Calculated properties

DFT (PBE) gives YCo₆Ga₆ in Immm a net moment of 0.23 μB per atom. CHGNet 0.3.0 (machine-learned potential) gives a sheet of Sb4Se3Te3 (+3% biaxial strain in its plane) an energy relative to the unstrained cell of 3.326 meV/atom and a mean in-plane stress, positive in tension of 0.395 N/m. WC gives Sn2Zn2S3Se in P3m1 (on the lattice of Hg2Zn2S3Se) a density of states within about 0.2 eV of the Fermi level of 0.105 states/eV per atom. DFT (PBE) gives ordered CdBeS₁.₅Te₀.₅ in P3m1 a lowest optical phonon at the zone centre (negative if imaginary) of 18.04 cm⁻¹. DFT (PBEsol) predicts that Zn₃S₂Se in I4̄m2 (-1% biaxial strain in the (001) plane) has a lowest optical phonon at the zone centre (negative if imaginary) of 69.87 cm⁻¹. DFT (r2SCAN) gives double perovskite Cs₂AgInF₆ (+3% uniaxial strain along [001]) an energy relative to the unstrained cell of 1.778 meV/atom and a uniaxial stress, positive in tension of 1.159 GPa. PET-OMat-S (machine-learned potential) predicts that MnCoS2 in R-3m has a bulk modulus of 79 GPa. DFT (PBEsol) predicts that ZrTa₂C₃ in C2/m has a volume of 11.5 Å³ per atom. DFT (PBE) predicts that BaPbO3 in Imma (started as C2/m) (remark: doubtful: it includes the strain energy of another functional's geometry) has an energy relative to the Pm-3m structure of -33.57 meV/atom. DFT (PBE) gives LaGaB₂O₆ in R3 (remark: without LO-TO splitting) a top optical phonon of 1216 cm⁻¹. GW (G₀W₀@PBE) predicts that SnSiC2 in P63mc has a calculated smallest direct gap of 2.987 eV. DFT (PBE) predicts that Y2GaInN4 in Cm has a hole mass (harmonic mean over directions) of 0.588 m_e.